First-principles data

monoclinic H3 Nb2 Ta1 Te6 in Cm
functional: HSE06+D3(BJ)
remark: doubtful
electron effective mass: 0.37 m_e